Computed values

## IGZO (InGaZnO4) (P2/m), magnesium-for-zinc substitution paired with a nitrogen-for-oxygen substitution, with its cations ordered, on the O site with 2 Ga + 2 Zn neighbours at a mean 2.03 Å, net spin 1 μB at charge +2 and 0 μB at charge +1, in a metastable form at charge +2
r²SCAN + one-dimensional multiphonon theory with HSE06 coupling results
remark: one charge is never the lowest (negative U); the pair isn't bound at some charges; from an extrapolated curve; such values missed their lab check badly, and real capture can be far faster
direct multiphonon capture cross-section at 300 K (hole capture at charge +1): 3.9e-23 cm²